{"compound": "Zn0.67Mg0.33O (wurtzite), Ga content 12.5% of cation sites, compensating cation vacancies 6.25% of cation sites", "system": "zero external stress, random alloy modelled by one Zn23Mg16Ga6O48 SQS, no domain walls", "method": "HSE06", "remark": "the same calculation in r2SCAN+rVV10 missed its lab check", "piezoelectric charge coefficient (d33) [pm/V]": 19.4, "piezoelectric charge coefficient (d31) [pm/V]": -7.8, "piezoelectric charge coefficient (d15) [pm/V]": -8.3, "effective d33,f of a film clamped by its substrate, along c [pm/V]": 10.18}
{"compound": "(Ca, Ti)-codoped w-AlN with Ca on 4.17% and Ti on 4.17% of cation sites", "system": "zero external stress, random alloy modelled by one Al44Ca2Ti2N48 SQS, no domain walls", "method": "r2SCAN+rVV10", "remark": "this method missed its lab check", "piezoelectric charge coefficient (d33) [pm/V]": 6.6, "piezoelectric charge coefficient (d31) [pm/V]": -2.6, "piezoelectric charge coefficient (d15) [pm/V]": -2.8, "effective d33,f of a film clamped by its substrate, along c [pm/V]": 4.84}
{"compound": "(Li, Sc)-codoped w-ZnO with Li on 25% and Sc on 25% of cation sites", "system": "zero external stress, random alloy modelled by one Zn24Li12Sc12O48 SQS, no domain walls", "method": "HSE06", "remark": "the same calculation in r2SCAN+rVV10 missed its lab check; uncertain, as one strain is very soft", "piezoelectric charge coefficient (d33) [pm/V]": 85.2, "piezoelectric charge coefficient (d31) [pm/V]": -33.3, "piezoelectric charge coefficient (d15) [pm/V]": -4.2}
{"compound": "Pca2_1 ZrO2:(Y,Ti) with 6.25% Y and 3.12% Ti on the cation sublattice and 1.56% charge-compensating V_O on the O sublattice", "system": "zero stress, single Zr29Y2TiO63 SQS, single domain, axis 1 ∥ long axis, axis 3 ∥ P (fluorite reference)", "method": "r²SCAN", "remark": "not checked against measurements; uncertain, as one strain is very soft; functionals disagree widely", "piezoelectric charge coefficient (d33) [pm/V]": -1.8}
{"compound": "polar Pca2₁ Hf0.5Zr0.5O2 containing Bi on 18.8% of cation sites together with compensating O-site vacancies on 4.69% of O sites", "system": "zero stress, single Hf13Zr13Bi6O61 SQS, single domain, axis 1 ∥ long axis, axis 3 ∥ P (fluorite reference)", "method": "r2SCAN+rVV10", "remark": "not checked against measurements; uncertain, as one strain is very soft", "piezoelectric charge coefficient (d33) [pm/V]": 2.6, "piezoelectric charge coefficient (d31) [pm/V]": 1.0, "piezoelectric charge coefficient (d32) [pm/V]": -7.5, "piezoelectric charge coefficient (d15) [pm/V]": -0.2, "piezoelectric charge coefficient (d24) [pm/V]": 9.9}
{"compound": "polar orthorhombic (Pca21) Hf0.5Zr0.5O2 with Ba on 6.25% of the cation sites and compensating vacancies on 3.12% of the O sites", "system": "stress-free, one quasi-random Hf15Zr15Ba2O62 cell, single domain, axis 1 the long one and 3 along the polarization as counted from fluorite", "method": "LDA", "remark": "not checked against measurements", "piezoelectric charge coefficient (d33) [pm/V]": -3.9, "piezoelectric charge coefficient (d31) [pm/V]": -0.2, "piezoelectric charge coefficient (d32) [pm/V]": -4.6, "piezoelectric charge coefficient (d15) [pm/V]": -2.3, "piezoelectric charge coefficient (d24) [pm/V]": 6.2, "effective d33,f of a film clamped by its substrate, along c [pm/V]": -5.43}
{"compound": "polar orthorhombic (Pca21) Hf0.5Zr0.5O2 with Sn on 6.25% of the cation sites", "system": "stress-free, one quasi-random Hf15Zr15Sn2O64 cell, single domain, axis 1 the long one and 3 along the polarization as counted from fluorite", "method": "PBEsol", "remark": "not checked against measurements", "piezoelectric charge coefficient (d33) [pm/V]": -2.7, "piezoelectric charge coefficient (d31) [pm/V]": -4.3, "piezoelectric charge coefficient (d32) [pm/V]": -2.1, "piezoelectric charge coefficient (d15) [pm/V]": -3.9, "piezoelectric charge coefficient (d24) [pm/V]": 7.4, "effective d33,f of a film clamped by its substrate, along c [pm/V]": -4.56}
{"compound": "(Be, Hf)-codoped w-AlN with Be on 4.17% and Hf on 4.17% of cation sites", "system": "zero external stress, random alloy modelled by one Al44Be2Hf2N48 SQS, no domain walls", "method": "PBEsol", "remark": "the same calculation in r2SCAN+rVV10 missed its lab check", "piezoelectric charge coefficient (d33) [pm/V]": 7.3, "piezoelectric charge coefficient (d31) [pm/V]": -2.9, "piezoelectric charge coefficient (d15) [pm/V]": -3.0, "effective d33,f of a film clamped by its substrate, along c [pm/V]": 5.28}
{"compound": "wurtzite Al0.75Sc0.25N with Lu on 8.33% of the cation sites", "system": "stress-free, one quasi-random Al32Sc12Lu4N48 cell, single domain", "method": "HSE06", "remark": "the same calculation in r2SCAN+rVV10 missed its lab check", "piezoelectric charge coefficient (d33) [pm/V]": 19.6, "piezoelectric charge coefficient (d31) [pm/V]": -7.3, "piezoelectric charge coefficient (d15) [pm/V]": -2.6, "effective d33,f of a film clamped by its substrate, along c [pm/V]": 10.99}
{"compound": "ZrO2 (polar orthorhombic, No. 29) doped with Gd on 12.5% of cation sites and F on 6.25% of anion sites", "system": "zero stress, single Zr28Gd4O60F4 SQS, single domain, axis 1 ∥ long axis, axis 3 ∥ P (fluorite reference)", "method": "LDA", "remark": "not checked against measurements", "piezoelectric charge coefficient (d33) [pm/V]": -3.2, "piezoelectric charge coefficient (d31) [pm/V]": -0.3, "piezoelectric charge coefficient (d32) [pm/V]": -2.2, "piezoelectric charge coefficient (d15) [pm/V]": -1.1, "piezoelectric charge coefficient (d24) [pm/V]": 9.2, "effective d33,f of a film clamped by its substrate, along c [pm/V]": -4.19}
{"compound": "ZrO2:(Sc,Ta) in the polar Pca2₁ phase, on 6.25% and 6.25% of cation sites respectively", "system": "zero stress, single Zr28Sc2Ta2O64 SQS, single domain, axis 1 ∥ long axis, axis 3 ∥ P (fluorite reference)", "method": "HSE06", "remark": "not checked against measurements", "piezoelectric charge coefficient (d33) [pm/V]": -1.6, "piezoelectric charge coefficient (d31) [pm/V]": -5.3, "piezoelectric charge coefficient (d32) [pm/V]": -2.3, "piezoelectric charge coefficient (d15) [pm/V]": -4.5, "piezoelectric charge coefficient (d24) [pm/V]": 7.1, "effective d33,f of a film clamped by its substrate, along c [pm/V]": -3.64}
{"compound": "wurtzite Zn0.67Mg0.33O with Se on 2.08% of the anion sites", "system": "stress-free, one quasi-random Zn32Mg16O47Se cell, single domain", "method": "r2SCAN+rVV10", "remark": "this method missed its lab check", "piezoelectric charge coefficient (d33) [pm/V]": 15.8, "piezoelectric charge coefficient (d31) [pm/V]": -7.2, "piezoelectric charge coefficient (d15) [pm/V]": -11.2, "effective d33,f of a film clamped by its substrate, along c [pm/V]": 7.78}